r2SCAN (Freysoldt) gives polar HfO2 containing a three-coordinate vacancy with Δμ(O) set to −4.5 eV a depth of the first electron of 2.23 eV, a relaxation energy of the first electron of 1.04 eV, a correlation energy U of 0.528 eV and a binding energy of 0.000 eV.